Calculated properties

With r2SCAN, we obtain for an O atom (bonded to 1 In, 1 Ga and 2 Zn; 2.92 Å from the defect) at interstitial H (charge -1; as a hydroxyl; nearest metals Zn at 2.4 Å, Zn at 2.4 Å, Zn at 2.5 Å, In at 2.7 Å and Ga at 2.8 Å) in non-crystalline InGaZnO4 (remark: not checked against measurements; a learned potential made the glass; metals trap two of the electrons, and in HSE06 such forms are almost never as stable as charge +1; includes a lasting rearrangement of the glass; without the cell's charged background, about 0.2 eV higher per unit of positive charge; with the core hole its sign may differ) an initial-state chemical shift of the O 1s binding energy from its mean in the defect-free film of -0.26 eV and an initial-state ΔBE(O 1s) vs. the same atom without the defect of -0.04 eV.